Simulation summary

r2SCAN+rVV10 gives Sb substituting for Zn in Hg3ZnS4 (P-43m) (1 in 4) (remark: doubtful: it includes the strain energy of another functional's geometry) a substitution energy of 2.97 eV. LDA predicts that substitutional Ge on the Sb site (GeSb) (site 2 of 3) in AsGa6P2Sb3 (P3m1) (site fraction 1/9) (remark: doubtful: it includes the strain energy of another functional's geometry) has a substitution energy of 0.21 eV. PET-OMat-S (machine-learned potential) predicts that substitutional P on the Ge site (PGe) (site 1 of 2) in ordered Ge0.25Si0.75 (P-4m2) (site fraction 1/12) has a substitution energy of 0.05 eV. r2SCAN+rVV10+SOC gives substitutional Ir on the Sb site (IrSb) (next to 6 Se) in Sb2Se2Te (R3m) (site fraction 1/14) a substitution energy of 0.48 eV.